DFT results

Task: estimate the rev-vdW-DF2//r²SCAN+rVV10 result for CF4 adsorbed on silanol-terminated α-quartz SiO2(0001), 9.7 geminal Si–OH nm⁻² (molecular adsorbate, areal density 0.70 nm⁻²) (remark: the same calculation in r2SCAN+rVV10 missed its lab check).
Answer: adsorbate binding energy Eb (more negative = stronger binding) -0.15 eV